Na3LiBa4Te4F4 (P-42m), (110) surface by r2SCAN+rVV10 → surface energy γ 0.76 J m-2
thallium(I) oxalate (Pbam), (101) face by r2SCAN+rVV10 → surface energy γ 0.30 J m-2
Mg3B2N4 (P2/c), (11-2) face by r²SCAN → surface energy γ 0.77 J m-2
AgPd7O12 (P2/m), (11-2) surface by r²SCAN → surface energy γ 1.29 J m-2
PdSnTe (Pbca), (001) face by r²SCAN → surface energy γ 0.38 J m-2
Ta3Be2Si (Cmcm), (112) surface by LDA → surface energy γ 3.43 J m-2
Na3CuAl4O8 (P1), (011) face by r²SCAN → surface energy γ 1.31 J m-2
Zr34Mo2O37 (Amm2), (031) surface by r²SCAN → surface energy γ 1.55 J m-2
LiScCuAl (F-43m), (111) face by r²SCAN → surface energy γ 1.41 J m-2
Zr3Al3C5 (P63/mmc), (0001) face by r²SCAN → surface energy γ 1.78 J m-2
CsXe34I (P-6m2), (10-10) face by r2SCAN+rVV10 → surface energy γ 0.09 J m-2
magnesium aluminate (Imma), (001) face by r²SCAN → surface energy γ 1.62 J m-2; vs measured: MgAl2O4 (spinel, Fd-3m): mean surface energy = 1.8 J/m² (surface enthalpy, derived indirectly, oxide melt solution calorimetry)
ZB gallium arsenide, (110) face by r2SCAN+rVV10 → surface energy γ 0.86 J m-2; vs measured: surface energy = 0.76 J/m² ((110) face, fracture surface energy)
strontium manganite (Pm-3m), (210) face by r²SCAN → surface energy γ 1.45 J m-2
MoAlSi (C2), (11-1) face by r²SCAN → surface energy γ 2.10 J m-2
K3Er2IrS6 (C2/m), (131) face by r²SCAN → surface energy γ 0.46 J m-2
BaPt4Cu (P-6m2), (11-20) face by r²SCAN → surface energy γ 1.49 J m-2
Ni5PtZn2 (I4/mmm), (110) surface by r²SCAN → surface energy γ 2.03 J m-2
LiSn4Se4S4 (F-43m), (311) face by r²SCAN → surface energy γ 0.26 J m-2
BeInAlSiP4 (I-4), (211) face by r²SCAN → surface energy γ 1.09 J m-2
Ag3Sc2V3O12 (Ia-3d), (110) face by r²SCAN → surface energy γ 1.38 J m-2
Ti6Al2O (Fm-3m), (111) surface by r²SCAN → surface energy γ 1.99 J m-2
V12Co8ZnSi3 (R-3m), (11-20) face by r²SCAN → surface energy γ 2.52 J m-2
KBa4Sr3Bi3Te3 (R3), (0001) face by r2SCAN+rVV10 (remark: may be polar) → surface energy γ 0.65 J m-2
In23MoSe30S6 (Cm), (31-2) surface by r2SCAN+rVV10 → surface energy γ 0.42 J m-2
Ta35WN18 (P1), (011) face by r²SCAN → surface energy γ 2.78 J m-2
CrB-type manganese monoboride, (101) face by GGA-PBEsol → surface energy γ 2.99 J m-2
ZrGa2Al (I4/mmm), (101) face by r²SCAN → surface energy γ 1.33 J m-2
Y2NiSn6 (Cmmm), (010) face, NM calculation by r²SCAN → surface energy γ 0.87 J m-2
TiTaB3 (Cmcm), (131) surface by r²SCAN → surface energy γ 3.23 J m-2
CoNi3 (R-3m), (02-21) face by r²SCAN → surface energy γ 2.27 J m-2
thallium indium disulfide-II (R-3m), (10-14) face by r2SCAN+rVV10 → surface energy γ 0.42 J m-2